formula  symmetry  case  functional  remark  result
Ta$_2$Si (ditantalum silicide)  I4/mcm, tetragonal  randomly located tantalum vacancy defects (V_Ta), c = 6.2/100 per lattice site, or 9% relative to Ta sites only  PBEsol  -  density of states at the Fermi level 0.59 states/(eV atom)
ZrO$_2$ (polar orthorhombic Pca2₁) doped with Sc on 6.25% of the cation sublattice and charge-balanced by vacancies on 1.56% of O sites  -  (001) film, +1% biaxial strain, Zr$_{30}$Sc$_2$O$_{63}$ SQS cell, homogeneous polarization switching via Pbcm with O crossing the cation planes  LDA  the same calculation in r2SCAN+rVV10 missed its lab check; real films switch at far lower fields  intrinsic coercive field from the path's steepest slope (forward) 15.3 MV/cm; intrinsic coercive field from the path's steepest slope (backward) 15.0 MV/cm
a 3-atom Mn cluster on Ru(0001)  -  lowest form found, unreacted with the surface  r2SCAN+rVV10  this method missed its lab check  binding energy per atom against isolated adatoms (positive if bound) 0.07 eV; energy to detach one atom as an isolated adatom 0.20 eV; binding energy per atom against free atoms (positive if bound) 3.71 eV
reaction MoH2(EtCp)2(g) + 4 CH3CH2OH(g) → Mo(s) + 4 CH3CHO(g) + 7 C2H4(g)  -  -  RPBE//rev-vdW-DF2  this method missed its lab check, putting depositions too far uphill  electronic reaction energy 3.94 eV; reaction free energy with each gas at 1 bar (200 °C) -1.66 eV; reaction free energy with each gas at 1 bar (300 °C) -2.70 eV; reaction free energy with each gas at 1 bar (400 °C) -3.72 eV
θ-alumina  C2/m, monoclinic  Hf at the Al position ($\mathrm{Hf_{Al}}$), lowest-energy structure taken separately for each charge  HSE06  the supercell may bias an open shell's anisotropy; not checked against measurements  change in formation energy at a hydrostatic volume change of -1.5% (charge 0) 231 meV; change in formation energy at a hydrostatic volume change of +1.5% (charge 0) -226 meV; change in formation energy at -2% biaxial strain in the (001) plane (charge 0) 572 meV; change in formation energy at +2% biaxial strain in the (001) plane (charge 0) -570 meV; change in formation energy at -1% strain under uniaxial stress along [100] (charge 0) 72 meV; change in formation energy at +1% strain under uniaxial stress along [100] (charge 0) -71 meV
SiH$_2$Cl$_2$ adsorbed on W(110)-(2×1)-O with 0.5 ML O in threefold hollows  -  0.88 intact molecules per nm²  r2SCAN+rVV10  at best metastable, as a reacted form is lower in r2SCAN+rVV10  deformation energy of the surface 0.01 eV; deformation energy of the adsorbate 0.01 eV; interaction energy of the deformed adsorbate and surface -0.54 eV; nonlocal dispersion term of the adsorption energy -0.36 eV; zero-point energy change on adsorption 0.01 eV; highest harmonic wavenumber of the adsorbate 2303 cm-1
clean Cu(111) surface  -  S atom (bonded to 3 O and C) of intact adsorbed MeSO3H, surface concentration Γ = 1.14 nm⁻²  PBEsol ΔSCF on r2SCAN+rVV10 geometries  not checked against measurements  core-level S 2p3/2 binding-energy shift (relative to S bonded to 3 O and C in gaseous MeSO3H, after adding the adsorbate-free surface's work function) -1.48 eV
gaseous ZnMe(NSi2H6)  -  name: (disilylamido)(methyl)zinc  binary-encounter-Bethe (BEB) theory on Hartree-Fock orbitals with an ωB97M-V threshold  not checked against measurements  total electron-impact ionization cross section at 70 eV 15.4 Å²; total electron-impact ionization cross section at 100 eV 14.9 Å²; total electron-impact ionization cross section at 200 eV 11.9 Å²; total electron-impact ionization cross section at 500 eV 7.12 Å²; total electron-impact ionization cross section at 1000 eV 4.40 Å²
SiO$_2$/Si(001) interface (model 2)  -  Si dangling bond (backed by three Si, a centre of the Pb family) near the interface, 1.2 Å into the Si from interface 2, total charge 0, reaction: Si-H + HF → Si-F + H2  RPBE  one path at one site in one model; not checked against measurements  forward barrier 1.45 eV
amorphous In-Ga-Zn oxide (In:Ga:Zn = 1:1:2)  -  Zn atom (bonded to 4 O at 1.93 to 2.03 Å), defect-free, quenched sample 1  HSE06 on r2SCAN geometries  such values missed their lab check; a learned potential made the glass  quadrupole coupling C_Q of ⁶⁷Zn 13.7 MHz
isolated Se⁰–Ru⁰ atom pair  -  lowest electronic state found, unrestricted calculation  scalar-relativistic r2SCAN  -  expectation value of S² (0.3 Å apart) 3.01; expectation value of S² (0.35 Å apart) 0.00; expectation value of S² (0.4 Å apart) 0.00; expectation value of S² (0.45 Å apart) 0.00; expectation value of S² (0.5 Å apart) 2.01; expectation value of S² (0.6 Å apart) 2.01
HfO$_2$ with an amorphous structure  -  one Kr atom, at the top of the barrier in one periodic cell's bottleneck, closest contact 2.43 Å between Kr of the gas and O of the glass, opening centred 1.18 Å from the nearest atom of the undisturbed structure  r2SCAN+rVV10  a learned potential made the glass; bonds of the glass change; the gas only turns or shifts at the saddle; the barrier is only a lower bound for its path; a lower path may be missing  harmonic wavenumber of the guest with the glass held still (highest mode) 260 cm-1; harmonic wavenumber of the guest with the glass held still (2nd highest mode) 180 cm-1
Pt2Al3  P-3m1  (11-20) top surface, current along [0001], single crystal with fully diffuse surfaces  r2SCAN + a Boltzmann size-effect model  not checked against measurements; its bulk resistivity comes from a calculation that missed its lab check  square-wire resistivity at 295 K (5 nm wide) 52.1 μΩ cm; square-wire resistivity at 295 K (10 nm wide) 32.7 μΩ cm; square-wire resistivity at 295 K (20 nm wide) 21.7 μΩ cm
gas-phase ion-pair formation e⁻ + InO(OH) → InO⁺ (as loosely held pieces) + OH⁻ + e⁻  -  -  ωB97M-V//ωB97X-D3(BJ)  not checked against measurements  thermochemical threshold energy at 0 K 10.08 eV
the gas-phase dissociation BH(PH3) → B(PH3) + H  -  -  ωB97M-V//ωB97X-D3(BJ)  not checked against measurements; a ground state's spin is unsure  bond dissociation energy at 0 K 3.88 eV
3C-SiC  F-43m  vacancy of Si, net spin 0 μB at charge 0 and 1 μB at charge -1, in a metastable form at charge -1  r²SCAN  the spin is unsure; may be a broken-symmetry spin state  mass-weighted displacement ΔQ between the charge states (0/-1) 0.65 amu^½ Å; largest displacement of an atom between the charge states (0/-1) 0.05 Å